{"compound": "ordered Ga₀.₂Al₀.₈Sb(010) surface", "space_group": "Imm2", "system": "10.9 Å thick film", "method": "PET-MAD-S 1.6 (machine-learned potential)", "γ_surf [J/m²]": 0.66}
{"compound": "CsTlClI(110) surface", "space_group": "P4mm", "system": "10.6 Å thick film", "method": "DFT (LDA)", "remark": "doubtful: it includes the strain energy of another functional's geometry", "γ_surf [J/m²]": 0.13}
{"compound": "rutile SnO₂(110) surface", "space_group": "P4₂/mnm", "system": "10.1 Å thick film", "method": "MACE-MPA-0+D3(BJ) (machine-learned potential)", "γ_surf [J/m²]": 1.44}
{"compound": "cubic Mo₄GaSe₈(001) surface", "system": "5.1 Å thick film", "method": "SevenNet-l3i5 (machine-learned potential)", "γ_surf [J/m²]": 0.24}
{"compound": "A-Gd₂O₃(0001) surface", "system": "17.5 Å thick film", "method": "DFT (PBEsol)", "γ_surf [J/m²]": 0.86}
{"compound": "WMo", "space_group": "Cmmm", "system": "(010) surface, 13.5 Å film", "method": "DFT (PBEsol)", "remark": "doubtful: it includes the strain energy of another functional's geometry", "γ_surf [J/m²]": 3.45}
{"compound": "NiFe(100) surface", "space_group": "Pmmn", "system": "6.3 Å thick film", "method": "PET-OMat-S (machine-learned potential)", "γ_surf [J/m²]": 2.38}
{"compound": "MnCo", "space_group": "P-6m2", "system": "(11-20) surface, 4.9 Å film", "method": "PET-OMat-S (machine-learned potential)", "γ_surf [J/m²]": 2.83}
{"compound": "PdNiGeSi(010) surface", "space_group": "Pmc2₁", "system": "17.7 Å thick film", "method": "MACE-MPA-0 (machine-learned potential)", "γ_surf [J/m²]": 1.40}
{"compound": "CsMn₂P₂(101) surface", "space_group": "I4/mmm", "system": "11.1 Å thick film", "method": "SevenNet-0 (machine-learned potential)", "γ_surf [J/m²]": 0.81}
{"compound": "ordered K₀.₅Rb₀.₅Au(110) surface", "space_group": "Fm3̄m", "system": "11.6 Å thick film", "method": "DFT (PBE)", "γ_surf [J/m²]": 0.16}
{"compound": "theta-Al₂O₃(100) surface", "system": "5.7 Å thick film", "method": "SevenNet-0 (machine-learned potential)", "γ_surf [J/m²]": 0.55, "experiment": "Al2O3 (phase not stated): mean surface energy 0.905 J/m² (face)"}
{"compound": "La₂CdSi(010) surface", "space_group": "Amm2", "system": "9.1 Å thick film", "method": "PBE+D3(BJ)", "remark": "doubtful: it includes the strain energy of another functional's geometry", "γ_surf [J/m²]": 1.17}
{"compound": "Ti₃CN₂(101̄0) surface", "space_group": "P3̄m1", "system": "7.9 Å thick film", "method": "DFT (PBEsol)", "remark": "doubtful: it includes the strain energy of another functional's geometry", "γ_surf [J/m²]": 3.29}
{"compound": "MgAg(101̄0) surface", "space_group": "R3̄m", "system": "5.2 Å thick film", "method": "DFT (PBEsol)", "γ_surf [J/m²]": 0.88}
{"compound": "PdNiSi₂(001) surface", "space_group": "P2₁/m", "system": "11.7 Å thick film", "method": "MACE-MPA-0 (machine-learned potential)", "γ_surf [J/m²]": 1.56}